Within PBEsol, ordered Sc0.25Ga0.25Al0.5N (Pmm2) (under biaxial strain of -1% in the (001) plane) is found to have a calculated smallest direct gap of 2.581 eV.